First-principles data

According to MACE-MPA-0+D3(BJ) (machine-learned potential), monoclinic SnHfSiO6 (P2) (remark: doubtful: the cell and its end members may not have kept one structure) has an energy of mixing from SnSi2O6 and SnHf2O6 in the C222 structure of 12.19 meV/atom.